crystal; space group; system; functional; directionally averaged κL at 300 K from the r2SCAN phonon BTE with one element's mass altered [W m⁻¹ K⁻¹]; lattice thermal conductivity along the most conductive direction at 300 K (BTE, r2SCAN, atomic mass of one element changed) [W m⁻¹ K⁻¹]; lattice thermal conductivity along the least conductive direction at 300 K (BTE, r2SCAN, one element's atomic mass modified) [W m⁻¹ K⁻¹]; κ_lat anisotropy ratio (max/min) at 300 K from the r2SCAN phonon BTE with mass substitution on a single element; direction-averaged κL at 300 K without isotope scattering (r2SCAN phonon BTE, modified atomic mass for one element) [W m⁻¹ K⁻¹]; mean relative phonon linewidth at 300 K (BTE, r2SCAN, one element's mass changed) [%]
AgHg2GaTe4; I-42m; temperature: 300, mass of: Hg, mass: 107.9; Boltzmann equation in r2SCAN+rVV10, with Hg's mass set to 107.9; 0.71; 0.74; 0.64; 1.16; 0.71; 7.02
NaGaGe2O6 clinopyroxene; -; temperature: 300, mass of: Ge, mass: 28.1; Boltzmann equation in r2SCAN, with Ge's mass set to 28.1; 3.76; 4.71; 3.13; 1.51; 3.77; 2.87
AgIn3P2Te2; P-4m2; temperature: 300, mass of: Te, mass: 32.1; Boltzmann equation in r2SCAN, with Te's mass set to 32.1; 3.67; 4.45; 2.11; 2.11; 3.68; 1.35
Cd2SnSiAs4; I-4; temperature: 300, mass of: Cd, mass: 65.4; Boltzmann equation in r2SCAN, with Cd's mass set to 65.4; 7.77; 8.03; 7.27; 1.10; 7.87; 1.03
HfSiO4; I41/amd; temperature: 300, mass of: Hf, mass: 91.2; Boltzmann equation in r2SCAN, with Hf's mass set to 91.2; 23.10; 25.45; 21.92; 1.16; 23.23; 0.87
Hg2SnSiP4; I-4; temperature: 300, mass of: Hg, mass: 24.3; Boltzmann equation in r2SCAN, with Hg's mass set to 24.3; 7.09; 7.23; 6.80; 1.06; 7.17; 2.21
AgCuAl2S4; I-42m; temperature: 300, mass of: Al, mass: 85.7; Boltzmann equation in r2SCAN+rVV10, with Al's mass set to 85.7; 3.01; 3.46; 2.11; 1.64; 3.02; 2.51
MgCdSn2P4; I-4; temperature: 300, mass of: Mg, mass: 112.4; Boltzmann equation in r2SCAN, with Mg's mass set to 112.4; 20.42; 21.23; 20.01; 1.06; 21.86; 0.42
Mg3CrN4; Pmn21; temperature: 300, mass of: Cr, mass: 96.0; Boltzmann equation in r2SCAN, with Cr's mass set to 96; 28.36; 30.89; 23.78; 1.30; 29.07; 0.88
Cu2CdSiSe4; I-42m; temperature: 300, mass of: Cd, mass: 24.3; Boltzmann equation in r2SCAN, with Cd's mass set to 24.3; 3.65; 3.88; 3.18; 1.22; 3.69; 2.83
Sr2GeSe2S2; Ama2; temperature: 300, mass of: S, mass: 79.0; Boltzmann equation in r2SCAN, with S's mass set to 79; 0.86; 0.88; 0.84; 1.05; 0.88; 2.64
MgCdSi2P4; I-4; temperature: 300, mass of: Cd, mass: 200.6; Boltzmann equation in r2SCAN, with Cd's mass set to 200.6; 11.79; 12.22; 10.92; 1.12; 12.19; 0.77
InS; P63/mmc; temperature: 300, mass of: In, mass: 69.7; Boltzmann equation in r2SCAN+rVV10, with In's mass set to 69.7; 13.54; 19.07; 2.48; 7.69; 13.65; 0.68
Hf2ZrN4; C2/m; temperature: 300, mass of: Zr, mass: 178.5; Boltzmann equation in r2SCAN, with Zr's mass set to 178.5; 11.43; 16.05; 8.56; 1.88; 11.61; 1.55
chalcopyrite MgSiAs2; I-42d; temperature: 300, mass of: Mg, mass: 112.4; Boltzmann equation in r2SCAN+rVV10, with Mg's mass set to 112.4; 10.04; 10.42; 9.28; 1.12; 10.49; 0.72
ZrSnTe4; Cmc21; temperature: 300, mass of: Zr, mass: 300.0; Boltzmann equation in r2SCAN+rVV10, with Zr's mass set to 300; 2.61; 5.25; 0.77; 6.83; 2.65; 1.26
Ag3Ga3SiSe8; P-4; temperature: 300, mass of: Se, mass: 32.1; Boltzmann equation in r2SCAN, with Se's mass set to 32.1; 0.83; 0.88; 0.72; 1.22; 0.83; 2.89
La2MgTiO6; P21/c; temperature: 300, mass of: La, mass: 45.0; Boltzmann equation in r2SCAN, with La's mass set to 45; 5.50; 6.14; 5.05; 1.22; 5.52; 2.39
half-Heusler TiPdSn; F-43m; temperature: 300, mass of: Ti, mass: 88.9; Boltzmann equation in r2SCAN, with Ti's mass set to 88.9; 12.46; 12.46; 12.46; 1.00; 13.02; 0.56
Na2Ti6O13; C2/m; temperature: 300, mass of: Na, mass: 1.0; Boltzmann equation in r2SCAN, with Na's mass set to 1; 3.27; 4.15; 2.01; 2.07; 3.28; 6.17
YNbNi2Sn2; R3m; temperature: 300, mass of: Y, mass: 45.0; Boltzmann equation in r2SCAN, with Y's mass set to 45; 8.16; 8.95; 6.60; 1.36; 8.37; 0.74
ZnBeO2; I-42d; temperature: 300, mass of: Be, mass: 65.4; Boltzmann equation in r2SCAN, with Be's mass set to 65.4; 29.79; 31.70; 25.98; 1.22; 31.08; 1.21
CaCu2O4; I41/a; temperature: 300, mass of: Ca, mass: 300.0; Boltzmann equation in r2SCAN, with Ca's mass set to 300; 10.44; 12.01; 9.65; 1.24; 10.70; 1.16
Cu2InGaTe4; I-4; temperature: 300, mass of: Te, mass: 79.0; Boltzmann equation in r2SCAN+rVV10, with Te's mass set to 79; 8.15; 8.26; 7.93; 1.04; 8.20; 1.96